DFT results

## SnCuPF in P4/mmm, neutral Sn-on-Cu antisite, 32-atom cell, from the pure elements
DFT-PBEsol results
remark: doubtful: it includes the strain energy of another functional's geometry
formation energy: -0.14 eV